First-principles data

Calculations on the gas-phase reaction Ti(tBu)(OMe)3 → Ti(OMe)3 + tBu with PBE0-D3(BJ) yield a Ti-C bond distance to the departing ligand in the reactant complex of 2.094 Å, a total Wiberg-Mayer bond order to the dissociating ligand of 0.78, a relaxed force constant of the dissociating bond of 183 N/m, a Bader charge of the leaving ligand in the reactant of -0.40 e and a ΔE$_{elec}$ for dissociation into unrelaxed fragments of 250 kJ/mol.
Calculations on the gas-phase reaction Ti(iBu)Cl3 → TiCl3 + iBu with PBE0-D3(BJ) yield a Ti-C bond distance to the departing ligand in the reactant complex of 2.009 Å, a total Wiberg-Mayer bond order to the dissociating ligand of 0.93, a relaxed force constant of the dissociating bond of 222 N/m, a Bader charge of the leaving ligand in the reactant of -0.27 e and a ΔE$_{elec}$ for dissociation into unrelaxed fragments of 257 kJ/mol.
Calculations on the gas-phase reaction TiEt2 → TiEt + Et with PBE0-D3(BJ) yield a Ti-C bond distance to the departing ligand in the reactant complex of 2.090 Å, a total Wiberg-Mayer bond order to the dissociating ligand of 0.78, a relaxed force constant of the dissociating bond of 182 N/m, a Bader charge of the leaving ligand in the reactant of -0.59 e and a ΔE$_{elec}$ for dissociation into unrelaxed fragments of 271 kJ/mol.
Calculations on the gas-phase reaction Ti(vinyl)(OMe)3 → Ti(OMe)3 + vinyl with PBE0-D3(BJ) yield a Ti-C bond distance to the departing ligand in the reactant complex of 2.075 Å, a total Wiberg-Mayer bond order to the dissociating ligand of 0.82, a relaxed force constant of the dissociating bond of 203 N/m, a Bader charge of the leaving ligand in the reactant of -0.50 e and a ΔE$_{elec}$ for dissociation into unrelaxed fragments of 325 kJ/mol.
With PBE0-D3(BJ), we obtain for the gas-phase reaction TiPhCl3 → TiCl3 + Ph a Ti-C bond distance to the departing ligand in the reactant complex of 2.015 Å, a total Wiberg-Mayer bond order to the dissociating ligand of 0.91, a relaxed force constant of the dissociating bond of 229 N/m, a Bader charge of the leaving ligand in the reactant of -0.33 e and a ΔE$_{elec}$ for dissociation into unrelaxed fragments of 287 kJ/mol.
Calculations on the gas-phase reaction Ti(CF3)Cl3 → TiCl3 + CF3 with PBE0-D3(BJ) yield a Ti-C bond distance to the departing ligand in the reactant complex of 2.132 Å, a total Wiberg-Mayer bond order to the dissociating ligand of 0.74, a relaxed force constant of the dissociating bond of 190 N/m, a Bader charge of the leaving ligand in the reactant of -0.46 e and a ΔE$_{elec}$ for dissociation into unrelaxed fragments of 212 kJ/mol.
With PBE0-D3(BJ), we obtain for the gas-phase reaction Ti(CF3)(NMe2)3 → Ti(NMe2)3 + CF3 a Ti-C bond distance to the departing ligand in the reactant complex of 2.190 Å, a total Wiberg-Mayer bond order to the dissociating ligand of 0.63, a relaxed force constant of the dissociating bond of 160 N/m, a Bader charge of the leaving ligand in the reactant of -0.67 e and a ΔE$_{elec}$ for dissociation into unrelaxed fragments of 350 kJ/mol.
With PBE0-D3(BJ), we obtain for the gas-phase reaction TiMe2 → TiMe + Me a Ti-C bond distance to the departing ligand in the reactant complex of 2.095 Å, a total Wiberg-Mayer bond order to the dissociating ligand of 0.84, a relaxed force constant of the dissociating bond of 171 N/m, a Bader charge of the leaving ligand in the reactant of -0.58 e and a ΔE$_{elec}$ for dissociation into unrelaxed fragments of 299 kJ/mol.
Calculations on the gas-phase reaction TiPh(OMe)3 → Ti(OMe)3 + Ph with PBE0-D3(BJ) yield a Ti-C bond distance to the departing ligand in the reactant complex of 2.084 Å, a total Wiberg-Mayer bond order to the dissociating ligand of 0.79, a relaxed force constant of the dissociating bond of 202 N/m, a Bader charge of the leaving ligand in the reactant of -0.50 e and a ΔE$_{elec}$ for dissociation into unrelaxed fragments of 322 kJ/mol.